Within G0W0@ωB97X-D3(BJ)//ωB97X-D3(BJ), gaseous AlMe2F (name: fluorodimethylaluminium) (remark: not checked against measurements) is found to have a binding energy of occupied level 8, counted from the highest, with levels of like energy grouped of 16.1 eV, a binding energy of occupied level 9, counted from the highest, with levels of like energy grouped of 22.3 eV and a binding energy of occupied level 10, counted from the highest, with levels of like energy grouped of 35.6 eV.
the reaction Ir(acac)* + H* → Ir* + Hacac* on Ir(100) (Hacac: acetylacetone (enol), acac: acetylacetonate) was studied in rev-vdW-DF2 (remark: the saddle is only one stage's, and another may be higher; DFT didn't follow the whole path), where its stretched Ir-O bond length in the TS geometry (bond breaking) equals 3.39 Å, its forming O-H bond distance at the TS equals 1.00 Å, its magnitude of the imaginary frequency at the transition state in the rigid-slab approximation equals 36 1/cm, its net Bader charge of the adsorbate at the transition state equals -0.15 e and its ZPE difference between transition state and initial state equals 0.14 eV.
Be/Sn co-substituted wurtzite GaN with cation-site fractions of 8.33% Be and 8.33% Sn (fully relaxed, single Ga₄₀Be₄Sn₄N₄₈ SQS) was studied in HSE06 on r2SCAN+rVV10 geometries (remark: this method missed its lab check), where its computed energy gap (counting any defect levels) equals 2.63 eV.
Within r2SCAN ΔSCF on r2SCAN+rVV10 geometries, an S atom (in F3S, which has no bond to the surface; bonded to 3 F) of reacted SF6 (split into F3S (with no bond to the surface) and 3 × F (on Ga)) on bare GaAs(110) (coverage 0.74 per nm²) (remark: not checked against measurements; other products may be lower; less sure, as electrons probably drifted into a level that the hole pulls down; a charge-transfer final state, so the main line may lie higher) is found to have a S 2p3/2 chemical shift referenced to the sulfur atom bonded to 6 F in the free SF₆ molecule of -5.50 eV and a final-state effect on the S 2p3/2 core-electron binding energy shift from S bonded to 6 F in gaseous SF₆ of -3.27 eV.
A C atom (in a molecule with no bond to the surface; bonded to 2 H and 2 C; 1.5 Å above the adsorbate-free surface's top heavy atom) of intact adsorbed Ru(EtCp)2 on amorphous Si₃N₄ slab terminated by NH₂ (4.3 nm⁻²) and NH (4.3 nm⁻²) (surface concentration Γ = 0.86 nm⁻²) was studied in r2SCAN ΔSCF on r2SCAN+rVV10 geometries (remark: not checked against measurements; one small patch, and a learned potential made the glass; the surface is metastable, as it has a lower form), where its core-level C 1s binding-energy shift (relative to C bonded to 2 H and 2 C in gaseous Ru(EtCp)2) equals -1.44 eV, its initial-state part of the C 1s shift (relative to C bonded to 2 H and 2 C in gaseous Ru(EtCp)2) equals -0.49 eV and its final-state (screening) part of the C 1s shift (relative to C bonded to 2 H and 2 C in gaseous Ru(EtCp)2) equals -0.95 eV.
Within hybrid DFT (HSE06), interstitial nickel (Niᵢ) in galena (lead sulfide) (remark: a lower state may be missing; spin-orbit coupling matters here, and is left out; less sure for a partly filled d or f shell; a charge may not be stable; this method missed its lab check) is found to have a charge-state transition level (+/2+) referenced to the VBM of 0.05 eV and a charge-state transition level (+/2+) under the CBM of 0.76 eV.
An ordered monolayer of the amine C6H7N (R-NH2 → RNH2*, R = phenyl) on clean rutile TiO₂ (110) surface (2-molecule cell, 5.23 molecules/nm²) was studied in BEEF-vdW on rev-vdW-DF2 geometries (remark: this kind of calculation missed its lab check; sensitive to the slab's thickness; such changes were mostly too negative; not every molecule is bonded to the surface), where its Φ_coated − Φ_uncoated (step in E_vac at zero band bending) equals -0.61 eV.
An O atom (neighbours Zn at 1.92 Å (which has 4 O), Zn at 1.99 Å (5 O), Zn at 2.09 Å (5 O), Zn at 2.12 Å (5 O)) in amorphous InZnO_x (In/Zn = 1/5) (melt-quench model no. 1, without defects, 1 eV smearing, energy calibration from the experimental ZnO peak position) was studied in r2SCAN with half a core hole (remark: such values missed their lab check; a learned potential made the glass), where its O K-edge onset energy (σ = 0.25 Mb) equals 532.22 eV, its centroid energy of the O K-edge absorption spectrum between 528 and 548 eV equals 538.58 eV, its position of the 1st of 3 absorption peaks at the O K edge equals 534.3 eV, its E_peak (O K-edge XAS, 2nd of 3 peaks) equals 536.1 eV and its hν at O K-edge XAS peak 3 of 3 equals 543.1 eV.
Within LAK on r2SCAN geometries, an O atom (bonded to 3 In and 1 Zn; 3.36 Å from the defect) at an O vacancy with one H 2.2 Å away (charge -1; as H on metal; the missing O was bonded to 2 In and 1 Zn; the metals nearest to the vacant site are Zn at 1.7 Å, In at 2.0 Å, In at 2.4 Å, Zn at 2.9 Å and Ga at 3.5 Å) in amorphous In-Ga-Zn-O (In:Ga:Zn = 2:1:2) (remark: such values missed their lab check; a learned potential made the glass; metals trap two of the electrons, and in HSE06 such forms are almost never as stable as charge +1) is found to have a C_Q (e²qQ/h) of ¹⁷O of 2.36 MHz.
An O atom (bonded to 2 Ga and 1 Zn; 3.03 Å from the defect) at interstitial H (charge +1; as a hydroxyl; nearest metals Ga at 2.3 Å, Ga at 2.4 Å, Zn at 2.5 Å, Zn at 2.6 Å and Ga at 3.1 Å) in amorphous In-Ga-Zn-O (In:Ga:Zn = 1:4:1) was studied in DFT (r2SCAN) (remark: not checked against measurements; a learned potential made the glass; without the cell's charged background, about 0.2 eV higher per unit of positive charge; with the core hole its sign may differ), where its O 1s BE shift (initial state only) vs. mean O BE of the defect-free film equals -0.39 eV and its initial-state contribution to the O 1s binding energy shift, referenced to the same atom with no defect present equals 0.21 eV.
Ca/Hf co-substituted wurtzite Al₀.₇₅Sc₀.₂₅N with cation-site fractions of 8.33% Ca and 8.33% Hf (stress-free, single Al₂₈Sc₁₂Hf₄Ca₄N₄₈ special quasirandom structure, lowest-barrier path found without constraints for polarization reversal in 48 formula units) was studied in DFT-PBEsol (remark: not checked against measurements), where its polarisation switching barrier equals 43.5 meV per formula unit.
Within DFT (r2SCAN), the oxygen–chlorine complex (OSe–ClSe) in 2H-tungsten diselenide (2H polytype, at the measured lattice, charge +1, C3v symmetry, atom: the defect's O, with 3 W as neighbours) is found to have an ω_E (stiffest axis, all other atoms clamped) of 500 1/cm, an Einstein wavenumber along the intermediate principal axis (all other atoms fixed) of 496 1/cm and an Einstein wavenumber along the softest principal axis (all other atoms fixed) of 494 1/cm.
Within DFT (r2SCAN), an Rh atom dissolved interstitially in amorphous Ge₂As₃Se₅ (for q = -1, averaged over cells with only the lowest-energy site of each counted) (remark: this method missed its lab check; a learned potential made the glass; the guest binds to a flaw of the glass in some cells) is found to have a d_min(Rh–X), X = any neighbouring atom of 2.41 Å.
Within HSE06 on r2SCAN geometries, an O atom (bonded to 1 In and 3 Zn; 2.76 Å from the defect) at two interstitial H from a split H2 (charge 0; as one H on metal and a hydroxyl; the metals nearest to either H are Zn at 1.6 Å, Zn at 1.7 Å, Zn at 2.5 Å, Zn at 2.5 Å and In at 2.7 Å) in amorphous InZnO_x (In/Zn = 1/3) (remark: such values missed their lab check; a learned potential made the glass; includes a lasting rearrangement of the glass) is found to have a C_Q (e²qQ/h) of ¹⁷O of 3.67 MHz.
Ca on Hf's site next to interstitial Cu in monoclinic HfO2 (space group P21/c) (charge 0, spin 1/2, about C1 symmetry, nucleus: Ca with 7 O at 2.19 to 2.40 Å and 1 Cu at 2.52 Å, part of the defect, 2.52 Å from the atom with the most spin) was studied in hybrid DFT (HSE06), where its C_Q(⁴³Ca) equals 1.25 MHz, its asymmetry parameter of the electric-field-gradient (EFG) tensor equals 0.41, its spin-up minus spin-down electron count in the atom's Voronoi cell equals -0.003 electrons, its net s-electron spin within the atom's projector augmented-wave sphere equals -0.001 electrons and its d-orbital spin population in the atom's PAW sphere equals -0.002 electrons.
Within r2SCAN + one-dimensional multiphonon theory with HSE06 coupling, the vacancy–scandium complex (VSi–ScSi) in 4H-silicon carbide (space group P6₃mc) (hk configuration on the Si sublattice, M = 2 μB (q = -1) and 3 μB (q = -2), metastable geometry in the -1 charge state) (remark: the same atoms are lower as another defect; may be a broken-symmetry spin state; the spin is unsure; the pair isn't bound at some charges; other routes probably dominate; such values missed their lab check badly, and real capture can be far faster) is found to have an electron trapping cross-section at 300 K, direct multiphonon mechanism, trap charge -1 before capture of 6.7e-24 cm² and a direct multiphonon hole capture cross-section at 300 K, charge state -2 of 5.7e-20 cm².
The zirconium–arsenic complex (ZrSi–AsSi) in quartz (silica) (space group P3₂21) (charge 0, spin 1/2, about C1 symmetry, nucleus: O with 1 Si at 1.63 Å, 1 As at 1.86 Å and 1 Zr at 2.84 Å, 1.86 Å from the atom with the most spin) was studied in hybrid DFT (HSE06) (remark: this charge is never the stable one), where its p-projected spin magnetization within the atom's PAW sphere equals 0.189 electrons.
A substitutional osmium impurity at the aluminum site (OsAl) in alpha-alumina (space group R3̄c) (charge 0, spin 1/2, about C3 symmetry, nucleus: Os with 6 O at 2.02 to 2.04 Å, part of the defect and with the most spin) was studied in DD-PBE0 on HSE06 geometries (remark: transition-metal guests' couplings missed their lab check; the orbital term is left out, and may be large; the isotropic part lacks core polarization), where its dipolar hyperfine coupling constant T of ¹⁸⁹Os (A_∥ = A_iso + 2T) equals 79.3 MHz.
Within r2SCAN + T-matrix and Boltzmann transport, As on O's site in α-Ga2O3 (space group R-3c) (charge +5, As relaxed off the site, like an interstitial beside a vacancy, no free-carrier scattering, 1e20 defects/cm³) (remark: this method missed its lab check on dopants that give free carriers; the defect's scattering is probably a little low; rough, as a distortion around the defect is nearly unstable) is found to have a κ_L (⊥ c, 300 K) of 8.37 W/mK and a phonon thermal conductivity parallel to the c-axis at T = 300 K of 9.93 W/mK.
Within DD-RSH-CAM, interstitial potassium (Kᵢ) in wurtzite beryllium oxide (remark: the guest may have taken a host atom's site; this charge state isn't settled) is found to have a closest potassium–oxygen distance, charge state -3 of 2.14 Å and a closest potassium–oxygen distance, charge state -4 of 2.16 Å.
IrF₆ on Al/Ir-terminated IrAl(110) in the presence of preadsorbed iridium (15.6 × 10¹⁴ atoms/cm²) (periodic surface cell of 1.02 square nanometres) was studied in r2SCAN+rVV10//rev-vdW-DF2 (remark: the same calculation in rev-vdW-DF2 missed its lab check on clean surfaces; the surface itself rearranges; an adsorbed state may be short-lived; it may split as it lands), where its E_ads − E_ads(clean surface), positive if weaker equals 1.74 eV.
A substitutional chromium impurity at the indium site (CrIn) in cubic indium arsenide (space group F4̄3m) (charge state +1, 2 unpaired electrons, free-carrier scattering neglected, defect concentration 1 × 10²⁰ cm⁻³, T = 300 K, RTA) was studied in r2SCAN + T-matrix and Boltzmann transport (remark: this method missed its lab check on dopants that give free carriers; the defect's scattering is probably a little low; leaves out scattering by the defect's spin or reorientation; the host's gap nearly or wholly closes in this functional), where its frequency below which phonons contribute 50% of κ_L equals 0.97 THz and its phonon mean free path Λ corresponding to a normalized cumulative thermal conductivity of 50% equals 390 nm.
Within PBEsol ΔSCF on HSE06 geometries, an O atom (bonded to 1 C at 1.46 Å and 1 Si at 1.66 Å with an angle of 108°; 6.2 Å from the defect's centre; 1.0 Å into the amorphous SiO2 from the interface) at interstitial H (charge +1; 1.3 Å into the amorphous SiO2 from the interface) in a stack of SiO₂ on a 4H-SiC(11̄00) substrate (remark: atoms' shifts narrowly missed their lab check; one small model of the interface) is found to have a ΔBE(O 1s) vs. the interior mean of defect-free amorphous SiO₂ of -0.28 eV, a ΔE_init(O 1s) relative to the mean binding energy inside defect-free a-SiO₂ of 0.69 eV and an O 1s CLS, screening part (ref. mean line inside defect-free a-SiO₂) of -0.97 eV.
interstitial H near the interface of orthorhombic Hf0.5Zr0.5O2(100) on amorphous SiO2 (1.8 Å into the amorphous SiO2 from interface 1, bonded to 1 O at charge +1, bonded to 1 Si at charge -1) was studied in DFT (r2SCAN) (remark: one site in one model; one charge is only metastable; the H stays a proton, with its electrons on the stack's own atoms; its depth differs with its charge; the same calculation in HSE06 missed its lab check), where its defect charge transition energy (+1/0) above the valence band edge of orthorhombic Hf₀.₅Zr₀.₅O₂ equals 4.67 eV.